DFT results

We ran DFT (PBEsol) on the (11-20) surface of AlBaZn2 [R-3m] (4.4 Å film) and found that its γ_surf is 0.77 J/m2. We ran r2SCAN+SOC on orthorhombic CuO2Sr and found that its electronic DOS in a window of about ±0.4 eV centered on the Fermi energy is 0.166 states/eV per atom. We ran r2SCAN+SOC on the (010) surface of Pd2Ta [Immm] (3.8 Å film) and found that its electronic DOS in a window of about ±0.2 eV centered on the Fermi energy is 0.977 states/eV per atom. We ran hybrid DFT (HSE06) on Al substituting for O in tetragonal BaO2 [I4/mmm] (1 in 32) (remark: doubtful: it includes the strain energy of another functional's geometry) and found that its substitution energy E_sub is 4.54 eV. When an ultrathin sheet of Hf2Se5Te3Ti2 [Pm] (1 layer) is calculated with DFT (LDA) (remark: doubtful), the E_vac − EF is 5.20 eV. When Ge substituting for Se in zinc-blende MgSe [F-43m] (1 in 27) is calculated with TASK, the cell spin magnetic moment is 1.982 μB and the maximum local spin moment is 0.662 μB. When the (110) surface of PdNi4 [I4/m] (12.0 Å film) is calculated with hybrid DFT (HSE06) (remark: doubtful: it includes the strain energy of another functional's geometry), the γ_surf is 1.46 J/m2. We ran DFT (r2SCAN) on As2Cu5SbSe8 [P1] (far pair) and found that its electronic DOS in a window of about ±0.4 eV centered on the Fermi energy is 0.441 states/eV per atom and its energy change ΔE on forming the pair from isolated defects is -0.616 eV. We ran hybrid DFT (HSE06) on Ir substituting for V in scheelite-type YVO4 [I41/a] (25% Ir) and found that its unit-cell edge length c is 11.07 Å, its ⟨d⟩ from the doped site to its 4 NNs is 1.889 Å and its lattice volume change on a per-atom basis is 0.509 %. When Ta substituting for Ti in γ-TiCu [P4/nmm] (1 in 16) is calculated with DFT (r2SCAN), the lattice constant a is 3.105 Å, the unit-cell edge length c is 5.871 Å, the ⟨d⟩ from the doped site to its 14 NNs is 2.862 Å and the lattice volume change on a per-atom basis is 0.325 %. When Bi_Se (site 2 of 2) in ordered In0.5Al0.5Se [Cc] (1 in 16) is calculated with TM, the theoretical E_gap (HOMO-LUMO) is 0.000 eV. We ran hybrid DFT (HSE06) on As_N in CHf4N4Ti [I4/m] (1 in 16) and found that its electronic DOS in a window of about ±0.4 eV centered on the Fermi energy is 0.260 states/eV per atom. When C27CaTa26 [Fm-3m] is calculated with DFT (r2SCAN), the lattice constant a is 13.42 Å. When the (10-10) surface of PtPd3Te8 [P-3m1] (10.5 Å film) is calculated with DFT (PBEsol), the E_vac − EF is 4.85 eV. We ran PET-OMat-S (machine-learned potential) on Co4Cu3NiP4 [I-42m] and found that its Voigt–Reuss–Hill shear modulus is 35.25 GPa, its Hill Young's modulus EH is 99.30 GPa, its maximum zone-centre phonon frequency ω_max of the modelled cell is 447.4 cm⁻¹, its enthalpy of mixing ΔH_mix from the P4/nmm end members CoNiP and CoCuP is 0.499 meV per atom, its ν (Hill average) is 0.409 and its isotropic aggregate VP is 5.550 km s⁻¹. We ran MACE-MPA-0 (machine-learned potential) on the (11-20) surface of In2IrMg4Pd [P-6m2] (4.6 Å film) and found that its γ_surf is 0.73 J/m2. We ran PET-OMAD-S (machine-learned potential) on BaSrPt2Ga2 [P-3m1] and found that its atomic volume is 24.8 Å^3/atom. We ran DFT (r2SCAN) on the (010) surface of CoZnSn [Ama2] (8.1 Å film) and found that its E_vac − EF is 4.42 eV. We ran hybrid DFT (HSE06) on the (010) surface of C6NbZr5 [C2/m] (4.9 Å film) and found that its theoretical band gap is 0.00 eV. When the (100) surface of BCoLaN [P4/nmm] (16.6 Å film) is calculated with hybrid DFT (HSE06), the theoretical band gap is 0.00 eV. We ran PBEsol+D3(BJ) on AlGaMgS2SeTe [P1] (remark: doubtful) and found that its hole conductivity effective mass (directional harmonic mean) is 0.420 m_e. We ran BEEF-vdW on Si_Ti in SnTi3 [Pm-3m] (1 in 24) and found that its substitution energy E_sub is -0.31 eV. We ran MACE-MPA-0 (machine-learned potential) on copper niobate [P-1] (remark: not the ground state) and found that its Voigt–Reuss–Hill shear modulus is 45.56 GPa, its Hill Young's modulus EH is 117.7 GPa, its ν (Hill average) is 0.291, its isotropic aggregate VP is 5.625 km s⁻¹, its transverse wave speed cT in a polycrystalline solid is 3.054 km s⁻¹ and its Debye temperature ΘD from the average sound velocity is 431.0 K. We ran PET-OMat-S (machine-learned potential) on the (10-10) surface of RuZn2Si [P63/mmc] (10.3 Å film) and found that its γ_surf is 1.76 J/m2. We ran hybrid DFT (HSE06) on the (100) surface of NNb2Zr [P4/nmm] (6.6 Å film) and found that its theoretical band gap is 0.00 eV. When Sn_As (site 1 of 5) in AlAs5In7Sb3 [Pm] (1 in 10) is calculated with DFT (r2SCAN), the substitution energy E_sub is 1.33 eV. We ran HISS on the (11-20) surface of LaMnO6Sb [P312] (7.7 Å film) and found that its ionization energy is 8.22 eV. When Tl_Cd in cadmium indate [I41/amd] (1 in 4) is calculated with r2SCAN+D3(BJ)-ATM (remark: doubtful), the cell spin magnetic moment is 0.082 μB and the maximum local spin moment is 0.014 μB. When the (001) surface of Mo5Nb6Ru [Immm] (13.5 Å film) is calculated with r2SCAN+D3(BJ)-ATM, the electronic DOS in a window of about ±0.2 eV centered on the Fermi energy is 0.690 states/eV per atom. We ran DFT (r2SCAN) on Sn6GaBi [P4/mmm] and found that its electronic DOS in a window of about ±0.4 eV centered on the Fermi energy is 0.548 states/eV per atom. When the (010) surface of MgSe4TeZn4 [Cm] (8.2 Å film) is calculated with mBEEF, the ionization energy is 6.17 eV. We ran hybrid DFT (HSE06) on GaN6Sc3Y2 [C2/m] and found that its lattice constant a is 14.18 Å, its unit-cell edge length b is 3.258 Å, its unit-cell edge length c is 6.500 Å, its mass per unit volume is 5.307 g/cm3, its avg. NN distance rNN is 2.221 Å and its angle between the a and c axes of the conventional cell is 103.5 degrees.